Computed values

At the DFT-r2SCAN level, La2CuP2O in C2/m shows a vibrational free energy at 50 K of 38 meV atom⁻¹, a vibrational free energy at 100 K of 34 meV atom⁻¹, a vibrational free energy at 200 K of 18 meV atom⁻¹, a vibrational free energy at 298 K of -8 meV atom⁻¹, a vibrational free energy at 600 K of -131 meV atom⁻¹ and a vibrational free energy at 1000 K of -353 meV atom⁻¹.

According to r²SCAN+rVV10, Cs3Re3S4I4 in Fm-3m has a vibrational free energy at 50 K of 27 meV atom⁻¹, a vibrational free energy at 100 K of 20 meV atom⁻¹, a vibrational free energy at 200 K of -8 meV atom⁻¹, a vibrational free energy at 298 K of -46 meV atom⁻¹, a vibrational free energy at 600 K of -205 meV atom⁻¹ and a vibrational free energy at 1000 K of -475 meV atom⁻¹.